DFT results

1. adsorbate-free Rh(111), surface Rh atom (bonded to 9 Rh, and to C of the adsorbate; 0.2 Å above the adsorbate-free surface's top heavy atom; one of 2 alike) beside intact adsorbed aniline, coverage 1.01 per nm²: PBEsol ΔSCF on r2SCAN+rVV10 geometries (remark: its lab check passed, but had no case like this) Rh 3d5/2 BE (vs. EF, one-point calibration to experiment) 306.84 eV, ΔEB(Rh 3d5/2) relative to the substrate line -0.38 eV
2. gaseous Ru(CO)(NH3)⁺, cation of: ammine(carbonyl)ruthenium: ωB97M-V//ωB97X-D3(BJ) (remark: a ground state's spin is unsure) spin multiplicity of the ground state 4
3. the reaction Ru(CH3)Cl3* + H* → RuCl3* + CH4* on Ru(0001): optB88-vdW//rev-vdW-DF2 (remark: this method puts whole depositions too far uphill) reaction energy relative to isolated adsorbed species, without coadsorbate interactions 0.41 eV
4. AlN (wurtzite), Mg content 16.7% and Ge content 16.7% of cation sites, stress-free, one quasi-random Al32Mg8Ge8N48 cell: r2SCAN+rVV10 (remark: this method missed its lab check) kt2 (electromechanical coupling) 5.8 %